First-principles data

formula; symmetry; functional; B0 [GPa]; shear modulus [GPa]; modulus of elasticity in tension [GPa]
Li3PO4; P63mc, hexagonal; r2SCAN+rVV10; 78; 42; 107
Rb2Yb5Si12; P-4m2; r2SCAN+rVV10; 37; 27; 65
Rb-La-Pt compound RbLaPt4; R-3m, rhombohedral; r2SCAN+rVV10; 119; 42; 113
Ba-Sr-Pt compound BaSr2Pt3; Cmcm, orthorhombic; r2SCAN+rVV10; 54; 24; 62
Hf2N2Te; P-3m1, trigonal; r2SCAN+rVV10; 155; 81; 206
Ba-Pd compound Ba2Pd; Fm-3m, cubic; r2SCAN+rVV10; 25; 7; 18
BaSeS; P-1, triclinic; r2SCAN+rVV10; 38; 14; 37
TiSiSe; P4/nmm, tetragonal; r2SCAN+rVV10; 74; 57; 135